Q: What does HSE06 + spin-orbit coupling give for holes in Ag$_2$CdSnSeS$_3$ [Cm, #8]?
A: The S (900 K, doping 1e+18 cm⁻³) is 712 μV/K, the S (900 K, doping 1e+19 cm⁻³) is 524 μV/K, the S (900 K, doping 1e+20 cm⁻³) is 331 μV/K and the S (900 K, doping 1e+21 cm⁻³) is 164 μV/K.

Task: estimate the r2SCAN and r2SCAN+rVV10 result for leiteite ZnAs$_2$O$_4$.
Answer: ε$_s$ 7.9

Task: estimate the r²SCAN result for LiDyP4O12 [C2/c] (remark: without LO-TO splitting).
Answer: top zone-centre optical mode 1325 cm-1

Q: What does HSE06 + spin-orbit coupling give for electrons in NaAl(CO$_3$)(OH)$_2$ [Imma, #74]?
A: The S (600 K, doping 1e+18 cm⁻³) is -514 μV/K, the S (600 K, doping 1e+19 cm⁻³) is -318 μV/K, the S (600 K, doping 1e+20 cm⁻³) is -144 μV/K and the S (600 K, doping 1e+21 cm⁻³) is -54 μV/K.